{"compound": "SrNb8O14(010) surface", "space_group": "Pbam", "system": "terminated by half a layer of O, with O beneath", "method": "r2SCAN meta-GGA", "directionally averaged tensile surface stress [N/m]": -0.9}
{"compound": "Ge4Se9", "space_group": "Pca21", "system": "As on Se's site, site 4a at 0.15 0.3 0.09", "method": "HSE06 hybrid DFT", "E_ZPL (hole capture, initial charge -1) [eV]": 1.49, "lattice reorganization energy λ (h⁺ capture, initial q = -1) [eV]": 0.31, "average phonon energy for hole capture in charge state -1 [meV]": 28, "classical NMP hole-capture barrier (initial charge state -1) [eV]": 1.10, "vertical emission energy for radiative hole capture by the -1 state [eV]": 1.18, "300 K emission peak width (FWHM) for capture of a VBM hole by the -1 charge state [eV]": 0.31}